| Formula | Space group | System | Theory | Result |
|---|---|---|---|---|
| A15 Mo3Ge | - | (100) facet | r²SCAN | surface energy 2.5 J/m² |
| Th2OsSn | Fm-3m | - | r2SCAN+rVV10 | net spin moment 0.0 μB/atom |
| (H3O)I | R3m | - | diffusion Monte Carlo on cohesion (with LDA's fixed nodes) | diffusion Monte Carlo cohesive energy 2.90 eV/atom |
| As4S3 | Pnma | (010) facet | r2SCAN+rVV10 | surface energy 0.1 J/m² |
| C14 WBe2 | P63/mmc | - | r²SCAN | theoretical electronic band gap 0.0 eV |
| ScZr5N6 | C2/m | - | r²SCAN | bulk elastic modulus 256 GPa |
| Y2WO6 | I-42m | - | G₀W₀@r2SCAN, before the exciton | theoretical G0W0 band gap without excitonic effects 6.48 eV |
| hexagonal perovskite BaNiO3 | - | - | derived from the RPA on the volume (on r2SCAN's orbitals) | RPA mass density 6.13 g cm⁻³ |
| Ho4AlS2 | Cmcm | (131) facet | r2SCAN+rVV10 | surface energy 1.3 J/m² |
| La2NiGa | Amm2 | double counting: fixed, bands: r2scan, kelvin: 600 | r2SCAN+DMFT at 600 K with a fixed double counting, paramagnetic | energy gap from paramagnetic DMFT 0.0 eV; mass enhancement m*/m from DFT+DMFT 1.06; coefficient of the T-linear electronic heat capacity per formula unit in DMFT 9.3 mJ/(mol K²); maximum persistent local magnetic moment along one axis in the paramagnetic state (DMFT) 0.04 μ_B; maximum instantaneous local moment along a single axis (DMFT) 1.00 μ_B |
| Pt5Te4 | P21/c | - | r2SCAN+rVV10 | theoretical electronic band gap 0.0 eV |
| Ag3CoF6 | P21/c | - | r2SCAN+U | bulk elastic modulus 63 GPa |